First-principles data

crystal  case  functional  remark  result
amorphous Zr51Y49  -  DFT (r2SCAN)  a learned potential made the glass; some cells are partly ordered; this method failed its lab check  total thermal conductivity (100 K) 1.60 W/(m K); total thermal conductivity (150 K) 2.23 W/(m K); total thermal conductivity (200 K) 2.84 W/(m K); total thermal conductivity (250 K) 3.45 W/(m K); total thermal conductivity (400 K) 5.31 W/(m K); total thermal conductivity (500 K) 6.59 W/(m K)
amorphous Ge21Te58Se21  -  r²SCAN with HSE06's shift  a learned potential made the glass  refractive index at 1550 nm 3.908
glassy SiO₂–B₂O₃–GeO₂ (62.1 mol% SiO₂, 24.2 mol% B₂O₃, 13.7 mol% GeO₂)  -  DFT (r2SCAN)  a learned potential made the glass  static dielectric constant 3.997
amorphous HfO2  Sr on Hf's site, mean over sites  hybrid DFT (HSE06)  this method failed its lab check; a learned potential made the glass  transition level above valence band (0/-1) 2.11 eV; transition level below conduction band (0/-1) 3.50 eV; transition level above valence band (-1/-2) 1.24 eV; transition level below conduction band (-1/-2) 4.38 eV; transition level above valence band (0/-2) 1.68 eV; transition level below conduction band (0/-2) 3.94 eV
glassy SnO₂–In₂O₃–MgO (65.9 mol% SnO₂, 13.6 mol% In₂O₃, 20.5 mol% MgO)  -  r²SCAN+rVV10  a learned potential made the glass  harmonic heat capacity (500 K) 0.472 J/(g K); harmonic heat capacity (600 K) 0.487 J/(g K)
glassy ZrO₂–Bi₂O₃ (67.5 mol% ZrO₂, 32.5 mol% Bi₂O₃)  -  r²SCAN+rVV10  a learned potential made the glass; this method failed its lab check; its conductivities tend to be low  Allen-Feldman thermal conductivity (100 K) 0.326 W/(m K); Allen-Feldman thermal conductivity (150 K) 0.453 W/(m K); Allen-Feldman thermal conductivity (200 K) 0.546 W/(m K); Allen-Feldman thermal conductivity (250 K) 0.610 W/(m K); Allen-Feldman thermal conductivity (400 K) 0.708 W/(m K); Allen-Feldman thermal conductivity (500 K) 0.737 W/(m K)
amorphous C38Si32H30 at 2.002 g/cm³  -  r²SCAN+rVV10  a learned potential made the glass; this method failed its lab check; its conductivities tend to be low  Allen-Feldman thermal conductivity (100 K) 0.312 W/(m K); Allen-Feldman thermal conductivity (150 K) 0.469 W/(m K); Allen-Feldman thermal conductivity (200 K) 0.583 W/(m K); Allen-Feldman thermal conductivity (250 K) 0.664 W/(m K); Allen-Feldman thermal conductivity (400 K) 0.799 W/(m K); Allen-Feldman thermal conductivity (500 K) 0.843 W/(m K)
glassy Al₀.₆₈Mg₀.₂₃B₀.₀₉O₁.₂₁N₀.₁₂  -  r²SCAN+rVV10  a learned potential made the glass  density 2.96 g/cm³